First-principles data

tetragonal Cu4TlS3 in P4/mmm, neutral interstitial copper (Cu_i), 32-atom supercell by OFR2 -> average DOS within approximately ±0.4 eV of the Fermi level 0.434 states/eV per atom
tetragonal FePd3 in I4/mmm, neutral antisite palladium on the iron sublattice (Pd_Fe), 32-atom supercell by DFT-r2SCAN -> average DOS within approximately ±0.4 eV of the Fermi level 0.731 states/eV per atom, spin polarization near the Fermi level -38.28 %, net spin magnetization integrated over the cell 30.73 μ_B, highest spin moment of any atom 3.480 μ_B
Pt2Si in P31m, Fe substituting for Si (9-fold site), 1 in 9 by DFT-HSE06 -> average DOS within approximately ±0.4 eV of the Fermi level 0.197 states/eV per atom, spin polarization near the Fermi level 6.29 %, net spin magnetization integrated over the cell 4.555 μ_B, highest spin moment of any atom 3.787 μ_B
orthorhombic Ba2AuCu in Amm2, neutral vacancy on the barium sublattice (V_Ba) (6-fold site), 24-atom supercell by DFT-HSE06 -> average DOS within approximately ±0.4 eV of the Fermi level 0.585 states/eV per atom
MgIrPtZn in F-43m by DFT-HSE06 -> average DOS within approximately ±0.4 eV of the Fermi level 0.232 states/eV per atom
monoclinic BaSrIr2Rh4In8 in P2/m by DFT-HSE06 -> average DOS within approximately ±0.4 eV of the Fermi level 0.401 states/eV per atom, E_mix (ref. BaIrRh2In4 and SrIrRh2In4, both R-3m) 0.788 meV/atom
triclinic Mg9LaGa3 in P-1, lead atom occupying a magnesium lattice site (Pb_Mg) (12-fold site), 1 out of 18 by DFT-PBEsol -> average DOS within approximately ±0.4 eV of the Fermi level 0.423 states/eV per atom
tetragonal MgLa2Ni4Ge3 in P-4m2, neutral antisite nickel on the lanthanum sublattice (Ni_La), 30-atom supercell by DFT-PBEsol -> average DOS within approximately ±0.4 eV of the Fermi level 0.694 states/eV per atom
Cu3PS4 in P-43m, neutral S-on-Cu antisite, 32-atom cell by r2SCAN+rVV10 -> average DOS within approximately ±0.4 eV of the Fermi level 0.302 states/eV per atom
orthorhombic CrPdAs in Pnma by r2SCAN+SOC -> average DOS within approximately ±0.4 eV of the Fermi level 0.346 states/eV per atom, highest spin moment of any atom 3.517 μ_B, largest orbital moment magnitude on any atom 0.014 μ_B
Zr3O in R-3c, Bi substituting for Zr, 1 in 24 by N12 -> average DOS within approximately ±0.4 eV of the Fermi level 0.700 states/eV per atom
tetragonal Y2IrIn in P4/mmm, neutral vacancy on the iridium sublattice (V_Ir), 32-atom supercell by DFT-r2SCAN -> average DOS within approximately ±0.4 eV of the Fermi level 0.504 states/eV per atom
BaCu2O3 in Cmmm, neutral Cu interstitial, 36-atom cell by HISS -> average DOS within approximately ±0.4 eV of the Fermi level 0.236 states/eV per atom
rhombohedral Zr2PS2 in R-3m, chlorine atom occupying a sulfur lattice site (Cl_S), 1 out of 14 by rev-vdW-DF2 -> average DOS within approximately ±0.4 eV of the Fermi level 0.341 states/eV per atom
CaZn2GaAl in I-4m2, Mg substituting for Zn, 1 in 10 by DFT-HSE06 -> average DOS within approximately ±0.4 eV of the Fermi level 0.303 states/eV per atom
cubic Y3GaO in Pm-3m, neutral antisite gallium on the yttrium sublattice (Ga_Y), 40-atom supercell by DFT-r2SCAN -> average DOS within approximately ±0.4 eV of the Fermi level 0.564 states/eV per atom